Task: estimate the HSE06 result for Cl3RbSr (R-3, #148).
Answer: calculated band gap 6.60 eV

Q: What does r2SCAN give for the (010) facet of BaH4Ni (Cmcm, #63) (without spin polarization)?
A: The surface energy is 0.37 J/m2.

Task: estimate the HSE06 result for Br2Te2Th (C2/m, #12).
Answer: calculated band gap 0.77 eV

Q: What does r²SCAN+rVV10 give for the (110) surface of Si2N3H (Cmc21)?
A: The surface energy is 1.99 J/m2.

Task: estimate the r2SCAN result for the (010) facet of Cu2KS4V (Ama2, #40).
Answer: surface energy 0.15 J/m2

Q: What does DFT (HSE06) give for F7Mn2Rb3 (I4/mmm, #139)?
A: The band gap of the HSE06 run from which G0W0 starts is 5.14 eV.

Q: What does r²SCAN+rVV10 give for YBr2Cl (C2/m)?
A: The shear modulus is 6 GPa and the Young's modulus is 15 GPa.

Q: What does r2SCAN give for kagome Fe3Sn2 (R-3m)?
A: The density is 8.19 g/cm³, the energy above competing phases is 70 meV/atom, the cohesive energy is 4.03 eV/atom and the states at Fermi level is 0.53 per eV per atom.

Task: estimate the r2SCAN result for InRu2V (P4/mmm, #123).
Answer: magnetic moment 0.00 μB/atom

Task: estimate the r2SCAN result for Fe3Ru (P-6m2).
Answer: largest atomic moment 3.06 μB, magnetisation 0.00 T, size of the spin polarisation at Fermi level 0.00 % and lead of parallel spins over the best other order -61 meV per magnetic atom

Q: What does r2SCAN give for As2Ba (Pc, #7)?
A: The electronic permittivity by r2SCAN is 12.04.

Task: estimate the r²SCAN+rVV10 result for the (0001) facet of 1T-vanadium disulfide.
Answer: surface energy 0.20 J/m2

Task: estimate the HSE06 result for FeInLa3S7 (P6_3, #173).
Answer: calculated band gap 2.65 eV

Q: What does r2SCAN give for CoS8Ti4 (C2/m, #12)?
A: The calculated band gap is 0.00 eV.

Q: What does r2SCAN give for CaAl2O4 (P21/c)?
A: The density is 3.00 g/cm³, the energy above competing phases is 10 meV/atom and the cohesive energy is 6.26 eV/atom.
In the lab, CaAl2O4 (P21/c) shows a density of 2.98 g/cm³ (monoclinic, 298 K).

Q: What does r²SCAN+rVV10 give for the (001) facet of Ca2HgSb (Amm2, #38)?
A: The surface energy is 0.60 J/m2.

Task: estimate the PBEsol result for NTi3Zn2 (P4_132, #213).
Answer: shear modulus 102 GPa and Young's modulus 253 GPa

Q: What does HSE06 give for PdSSn (P2_13, #198)?
A: The formation energy is -0.56 eV/atom.

Q: What does r2SCAN give for the (010) facet of AuGaSr (Imm2, #44)?
A: The work function is 2.33 eV.

Task: estimate the r²SCAN+DMFT at 600 K with a fixed double counting, paramagnetic result for FeSi-type chromium monosilicide.
Answer: paramagnet's gap by DMFT 0.0 eV and instantaneous local moment by DMFT 2.022 μB
Experimentally, it has a band gap of 0 eV (metallic, no gap).

Q: What does r2SCAN give for Al2B2Mn3 (Cmmm, #65)?
A: The shear modulus is 99 GPa and the Young's modulus is 232 GPa.

Q: What does r2SCAN give for LiSr3RuO6 (R-3c)?
A: The largest atomic moment is 1.57 μB, the magnetisation is 0.00 T and the lead of parallel spins over the best other order is -28 meV per magnetic atom.

Task: estimate the r²SCAN+U result for Li5Mn3O10Ti2 (P-1, #2).
Answer: density 3.97 g/cm³ and energy above competing phases 51 meV/atom

Task: estimate the r2SCAN result for Al5FeIr4 (P4/mmm, #123).
Answer: bulk modulus 243 GPa

Q: What does diffusion Monte Carlo on cohesion (with LDA's fixed nodes, against r²SCAN) give for B3N6NaSr4 (Im-3m, #229)?
A: The correction by diffusion Monte Carlo to the cohesive energy is -0.04 eV per atom.

Task: estimate the r2SCAN result for Fe2Gd2I (P6_3/mmc, #194).
Answer: shear modulus 20 GPa and Young's modulus 50 GPa

Q: What does r2SCAN give for BaAg2In5 (Immm)?
A: The shear modulus is 24 GPa and the Young's modulus is 61 GPa.

Task: estimate the r2SCAN result for Sr2ZnMoO6 (I4/m).
Answer: magnetic moment 0.00 μB/atom

Q: What does r2SCAN give for EuMnO3 (Pnma)?
A: The density is 7.53 g/cm³, the energy above competing phases is -46 meV/atom, the cohesive energy is 5.54 eV/atom and the states at Fermi level is 1.10 per eV per atom.

Task: estimate the G0W0 with the Bethe-Salpeter equation (from r²SCAN) result for Al4BaS7 (Pmn2_1, #31) (remark: estimated for the indirect exciton, with the direct one at 4.85 eV).
Answer: calculated optical gap by G0W0 and the Bethe-Salpeter equation 4.66 eV

Q: What does the RPA on formation and cohesion (on r²SCAN's orbitals) give for HfSe6Zr2 (P-3m1, #164)?
A: The cohesive energy by the RPA is 5.10 eV per atom.

Q: What does PBEsol+DMFT at 600 K give for tetratitanium heptoxide (Ti4O7) (P1, #1)?
A: The magnetic ions' share of the states at the poorer edge of the gap by DMFT, taken as 0 if there is no gap or a wide band sets it is 71 %.